First-principles data

r2SCAN meta-GGA run on La₂HfSe₅(100) surface (Pnma), HfSe-terminated, with 2 Se beneath finished: displacement of surface hafnium atoms away from the middle of the slab = -0.92 Å, displacement of surface selenium atoms away from the middle of the slab = 0.04 Å
r2SCAN meta-GGA run on W2MoCoB3 (Cmcm), (130) surface, ending in 2 B over W2B finished: displacement of surface boron atoms away from the middle of the slab = -0.04 Å
r2SCAN meta-GGA run on MnFe₂B₄(001) surface (Immm), Fe-terminated, with B beneath finished: displacement of surface iron atoms away from the middle of the slab = -0.05 Å
r2SCAN meta-GGA run on LaRh₂Si₂(101) surface (I4/mmm), terminated by half a layer of La, with Rh beneath finished: displacement of surface lanthanum atoms away from the middle of the slab = -0.13 Å
r2SCAN meta-GGA run on SrCu₂GeS₄(01-12) surface (P3₂21), S-terminated, with CuS beneath finished: displacement of surface sulfur atoms away from the middle of the slab = -0.02 Å
r2SCAN meta-GGA run on TaCoB₂(101) surface (Pnma), terminated by 2 Co, with 2 B beneath finished: displacement of surface cobalt atoms away from the middle of the slab = -0.07 Å
r2SCAN+rVV10 run on Ga₂AlSb₃(116) surface (I-4m2), Ga₂AlSb₃-terminated, with Ga₂AlSb₃ beneath finished: displacement of surface gallium atoms away from the middle of the slab = -0.51 Å, displacement of surface antimony atoms away from the middle of the slab = 0.27 Å, displacement of surface aluminum atoms away from the middle of the slab = -0.51 Å
r2SCAN meta-GGA run on orthorhombic Cu₂GeSe₃(010) surface (Imm2), CuSe-terminated, with GeSe beneath finished: displacement of surface copper atoms away from the middle of the slab = -0.54 Å, displacement of surface selenium atoms away from the middle of the slab = 0.05 Å
r2SCAN meta-GGA run on calcite-type ZnCO₃(01-18) surface, O-terminated, with ZnCO beneath finished: displacement of surface oxygen atoms away from the middle of the slab = -0.09 Å
r2SCAN meta-GGA run on CaRu2As2 (I4/mmm), (103) surface, ending in Ru over As finished: displacement of surface ruthenium atoms away from the middle of the slab = -0.26 Å
r2SCAN meta-GGA run on Cu₂ZrTe₂S(100) surface (C2/m), Cu-terminated, with TeS beneath finished: displacement of surface copper atoms away from the middle of the slab = -0.33 Å
r2SCAN meta-GGA run on Sr₂PtGe(103) surface (P2₁/m), terminated by Sr₀.₅Pt₀.₅Ge₀.₅ (out of Sr₂PtGe), with Sr₁.₅Pt₀.₅Ge₀.₅ (out of Sr₂PtGe) and Sr₂PtGe beneath finished: displacement of surface strontium atoms away from the middle of the slab = -0.07 Å, displacement of surface germanium atoms away from the middle of the slab = 0.28 Å, displacement of surface platinum atoms away from the middle of the slab = -0.17 Å
r2SCAN meta-GGA run on PrNi₂Ge₂(001) surface (I4/mmm), terminated by half a layer of Pr, with Ge beneath finished: displacement of surface praseodymium atoms away from the middle of the slab = -0.35 Å
r2SCAN meta-GGA run on Heusler Pd₂ZrSn(110) surface, Pd₂ZrSn-terminated, with Pd₂ZrSn beneath finished: displacement of surface palladium atoms away from the middle of the slab = -0.15 Å, displacement of surface zirconium atoms away from the middle of the slab = -0.02 Å, displacement of surface tin atoms away from the middle of the slab = 0.06 Å
r2SCAN meta-GGA run on L21 Co₂FeGa(111) surface, terminated by half a layer of Ga, with Co beneath finished: displacement of surface gallium atoms away from the middle of the slab = -0.09 Å
r2SCAN meta-GGA run on MgPd₃Al₂(100) surface (P4/mmm), terminated by half a layer of Pd, with MgAl₂ beneath finished: displacement of surface palladium atoms away from the middle of the slab = -0.12 Å